{"formula": "NH₂/NH-terminated amorphous Si₃N₄ (4.3 NH₂/nm², 4.3 NH/nm²)", "case": "reaction Ru(tmm)(CO)3 → Ru(tmm)(CO)2* + CO (Ru(tmm)(CO)3 = tricarbonyl(trimethylenemethane)ruthenium) at a full inhibitor layer of benzotriazole (bound by benzotriazole + NH2* → C6H4N3* + NH3; 3.4 per nm²), supercell area 1.16 nm², p_gas = 10 Pa", "xc": "transition-state theory on HSE06-D3(BJ)//r²SCAN+rVV10", "remark": "not checked against measurements; from a constrained structure, not a true saddle; its edge-sharing tetrahedra may be unusually reactive; one patch of a glass that a learned potential made; the final products' energy is unknown; the slab has a lower form; with estimated vibrations", "log10 of the net rate per site in s⁻¹, ignoring competing reactions (150 °C)": -38.6, "log10 of the net rate per site in s⁻¹, ignoring competing reactions (250 °C)": -31.3, "log10 of the net rate per site in s⁻¹, ignoring competing reactions (350 °C)": -26.3}
{"formula": "amorphous SiO2 with 4.1 OH per nm²", "case": "reaction O-H* + AlMe2(OiPr) → O-AlMe2* + iPrOH (AlMe2(OiPr) = isopropoxodimethylaluminium) at a full inhibitor layer of (dimethylamino)trimethylsilane (bound by SiMe3(NMe2) + H* → SiC3H9* + C2H7N; 2.8 per nm²), 1.45 nm² cell, gas at 10 Pa", "xc": "transition-state theory on rev-vdW-DF2//r²SCAN+rVV10", "remark": "not checked against measurements; one patch of a glass that a learned potential made; the slab has a lower form; with estimated vibrations", "log10 of the net rate per site in s⁻¹, ignoring competing reactions (150 °C)": -8.3, "log10 of the net rate per site in s⁻¹, ignoring competing reactions (250 °C)": -7.5, "log10 of the net rate per site in s⁻¹, ignoring competing reactions (350 °C)": -7.0}
{"formula": "bare W(110)", "case": "reaction SiH(NMe2)3 → Si(NMe2)3* + H* (SiH(NMe2)3 = tris(dimethylamino)silane) at a full inhibitor layer of butanethiol (bound by BuSH → C4H9* + S* + ½ H2; 2.7 per nm²), 1.48 nm² cell, gas at 10 Pa", "xc": "transition-state theory on r²SCAN+rVV10", "remark": "not checked against measurements; with estimated vibrations", "log10 of the net rate per site in s⁻¹, ignoring competing reactions (150 °C)": -15.1, "log10 of the net rate per site in s⁻¹, ignoring competing reactions (250 °C)": -13.0, "log10 of the net rate per site in s⁻¹, ignoring competing reactions (350 °C)": -11.5}
{"formula": "a-Al₂O₃ (7.2 OH/nm²)", "case": "reaction O-H* + MoCl5 → O-MoCl4* + HCl at a full inhibitor layer of trichloro(propyl)silane (bound by Si(nPr)Cl3 + H* → SiC3H7Cl2* + HCl; 2.7 per nm²), supercell area 1.11 nm², p_gas = 10 Pa", "xc": "transition-state theory on HSE06-D3(BJ)//r²SCAN+rVV10", "remark": "not checked against measurements; one patch of a glass that a learned potential made; the slab has a lower form; with estimated vibrations", "log10 of the net rate per site in s⁻¹, ignoring competing reactions (250 °C)": -4.2, "log10 of the net rate per site in s⁻¹, ignoring competing reactions (400 °C)": -3.5, "log10 of the net rate per site in s⁻¹, ignoring competing reactions (550 °C)": -3.0}
{"formula": "a-HfO₂ (6.7 OH/nm²)", "case": "reaction RuCp2 → Ru(C5H5)* + C5H5* (RuCp2 = bis(cyclopentadienyl)ruthenium), supercell area 1.19 nm², p_gas = 10 Pa", "xc": "transition-state theory on rev-vdW-DF2//r²SCAN+rVV10", "remark": "this method missed its lab check on sticking probabilities; a higher saddle may lie on the way; a lower path may exist; crowded by its periodic images; one patch of a glass that a learned potential made; the product can fall back, so it assumes a further step that takes 1 s; the saddle covers only part of the step; the saddle may be that of another motion; with estimated vibrations", "log10 of the net rate per site in s⁻¹, ignoring competing reactions (150 °C)": -28.1, "log10 of the net rate per site in s⁻¹, ignoring competing reactions (250 °C)": -25.4, "log10 of the net rate per site in s⁻¹, ignoring competing reactions (350 °C)": -23.5, "log10 of the net rate per site in s⁻¹, ignoring competing reactions (450 °C)": -22.1}
{"formula": "clean (110) facet of Mo", "case": "reaction Mo(NMe2)4 → C8H23MoN4* + H* (by C-H scission; Mo(NMe2)4 = tetrakis(dimethylamido)molybdenum), supercell area 1.12 nm², p_gas = 10 Pa", "xc": "transition-state theory on optB88-vdW//r²SCAN+rVV10", "remark": "r2SCAN+rVV10 missed its lab check on sticking probabilities; other bonds change too; the adsorbed molecule has a nearly broken bond; with estimated vibrations", "log10 of the net rate per site in s⁻¹, ignoring competing reactions (150 °C)": 4.2, "log10 of the net rate per site in s⁻¹, ignoring competing reactions (250 °C)": 4.1, "log10 of the net rate per site in s⁻¹, ignoring competing reactions (350 °C)": 4.1, "log10 of the net rate per site in s⁻¹, ignoring competing reactions (450 °C)": 4.1}
{"formula": "clean (0001) facet of Ru", "case": "reaction HfCp(NMe2)3 → Hf(C5H5)(NMe2)2* + NMe2* (HfCp(NMe2)3 = (cyclopentadienyl)tris(dimethylamido)hafnium) at a full inhibitor layer of butylamine (bound by BuNH2 → C4H10N* + ½ H2; 2.5 per nm²), supercell area 1.57 nm², p_gas = 10 Pa", "xc": "transition-state theory on optB88-vdW//r²SCAN+rVV10", "remark": "not checked against measurements; an unconfirmed saddle; the inhibitors move aside, over an unknown barrier; the product can fall back, so it assumes a further step that takes 1 s; with estimated vibrations", "log10 of the net rate per site in s⁻¹, ignoring competing reactions (150 °C)": -23.1, "log10 of the net rate per site in s⁻¹, ignoring competing reactions (250 °C)": -20.4, "log10 of the net rate per site in s⁻¹, ignoring competing reactions (350 °C)": -20.2}
{"formula": "clean TiN (100) facet", "case": "reaction [C2H3O2]* + Mo(PhEt)2 → [C2H3O2]Mo(PhEt)* + PhEt (Mo(PhEt)2 = bis(ethylbenzene)molybdenum) at a full inhibitor layer of acetic acid (bound by AcOH → C2H3O2* + ½ H2; 5.6 per nm²), less one molecule per cell,, supercell area 1.78 nm², p_gas = 10 Pa", "xc": "transition-state theory on r²SCAN+rVV10", "remark": "not checked against measurements; from a constrained structure, not a true saddle; with estimated vibrations", "log10 of the net rate per site in s⁻¹, ignoring competing reactions (150 °C)": -29.6, "log10 of the net rate per site in s⁻¹, ignoring competing reactions (250 °C)": -24.3, "log10 of the net rate per site in s⁻¹, ignoring competing reactions (350 °C)": -20.7}